Calculated properties

CrMn4Co10Ga5 (R-3m, no. 166) by PBE => magnetic moment 0.97 μB per atom
PbCaFeNbO6 (F-43m) by PBE => magnetic moment 0.50 μB per atom
sodium lanthanum titanate (P4/mmm, no. 123), under 9 GPa by PET-OMAD-S+D3(BJ) (machine-learned potential) => atomic volume 10.9 A^3/atom
cesium hexafluorosilicate (Fm-3m, no. 225) by r2SCAN => softest optical mode frequency at q = 0 (negative if unstable) 65.89 cm-1, ⟨ε∞⟩ 1.967, orientationally averaged refractive index in the long-wavelength limit 1.402, birefringence (ne − no) 0.000; vs experiment: refractive index 1.391 (cubic, at 589 nm)
Pb3V4O13 (R3m, no. 160) by PBE+U => formation energy per atom -2.08 eV atom⁻¹
TiCu (P-6m2, no. 187) by EAM (force field) (remark: doubtful: it relaxed to a cell whose proportions differ from the given one's by over 8%) => G_Hill 33.45 GPa, Hill Young's modulus EH 89.95 GPa, elastic constant C11 137.1 GPa, elastic constant C12 93.71 GPa, elastic constant C13 55.75 GPa, elastic constant C33 184.5 GPa; vs experiment: TiCu (amorphous): Young's modulus 96.7 GPa (293 K)
Sn3GeO8 (C2/m, no. 12), uniaxial ε_[100] = -4.5%, ε⊥ = 0 by HSE06@PBE => theoretical bandgap 2.79 eV
TiSiN2O (Cc), +1.2% biaxial strain in the (010) plane by r2SCAN => atomic volume 14.2 A^3/atom
CdHgTe2 (Cm, no. 8), Cm-type order, 39% pairs of dissimilar atoms by Stillinger-Weber (force field) => atomic volume 33.8 A^3/atom
calcium fluoride (P4_2/mnm, no. 136), under 2.5 GPa by GW (G0W0@PBE) => theoretical bandgap 10.67 eV; vs experiment: CaF2 (Fm-3m) at ambient pressure: band gap 12.1 eV
tetragonal silver gallium sulfide, Cc input geometry by PBEsol (remark: doubtful) => ⟨ε∞⟩ 7.545; vs experiment: electronic permittivity 5.7 (chalcopyrite)
Rb2VPAs (Immm) by SevenNet-0 (machine-learned potential) => atomic volume 27.0 A^3/atom
In2PN (P-4m2, no. 115) by PBE (remark: without LO-TO splitting) => highest-frequency Γ mode without LO–TO splitting 417 cm-1
BaSnO2, nanosheet, lattice fixed to that of PbSnO2 by PBEsol => average nearest-neighbor distance 2.207 Å, thickness between the outermost atoms 2.787 Å, average Ba-site bond length (4 nearest neighbors) 2.462 Å
Ca2GaSbO6 (P4/mmm) by r2SCAN => formation energy per atom -2.37 eV atom⁻¹
SrBaRhO4 (I4mm, no. 107), ε_biax = +2.4% in the (001) plane by PBEsol => strain energy 13.41 meV/atom, average in-plane normal stress (+ tensile, − compressive) 5.845 GPa
SnBi (Fm-3m, no. 225) by optB86b-vdW => atomic volume 31.5 A^3/atom
RuFeNiAl (F-43m, no. 216), under uniaxial strain of -1.6% in the [111] direction by PBE => average DOS within approximately ±0.2 eV of the Fermi level 0.810 states/eV per atom, mean Fermi speed 2.365 10⁵ m/s, spin polarisation of the electronic states near the Fermi level -63.99 %, max. atomic spin moment ms 2.909 μ_B, strain energy 3.327 meV/atom, longitudinal stress in uniaxial tension (+) or compression (−) -5.152 GPa
FeCoSn2 (P6/mmm, no. 191) by r2SCAN => magnetic moment 0.51 μB per atom
Hf3ZrSe8 (C2/m, no. 12) by PBE => theoretical Eg^dir 0.650 eV
Au2CuSn (P4mm, no. 99) by PET-MAD-S 1.6 (machine-learned potential) => formation energy per atom 0.04 eV atom⁻¹
PtNi2 (Immm, no. 71), uniaxial ε_[100] = -3%, ε⊥ = 0 by PET-OMat-S (machine-learned potential) => strain energy 13.69 meV/atom, longitudinal stress in uniaxial tension (+) or compression (−) -12.36 GPa
VSnS2Se2 (P3m1, no. 156) by r2SCAN+D3(BJ) => average DOS within approximately ±0.2 eV of the Fermi level 0.324 states/eV per atom, spin polarisation of the electronic states near the Fermi level 75.89 %, max. atomic spin moment ms 1.387 μ_B
BaSnCO (P3m1, no. 156), under 1 GPa by PBE => average DOS within approximately ±0.2 eV of the Fermi level 0.018 states/eV per atom